With PET-OMat-S (machine-learned potential), we obtain for C5 N8 Sn1 (space group I-4) a formation energy of 0.56 eV atom⁻¹.
With DFT-PBE, we obtain for Au5 Co1 Sn2 (space group Pmm2) (at 2.5 GPa) a net magnetic moment μ of 0.19 μ_B/atom.
With SevenNet-0 (machine-learned potential), we obtain for PrYO2F2 (space group R3m) a lowest optical-branch frequency at the BZ center (negative for an imaginary mode) of 109.6 cm⁻¹.
With MACE-MPA-0 (machine-learned potential), we obtain for Pb2 Pt1 (space group I4/mcm) a volume per atom of 24.5 Å³/atom.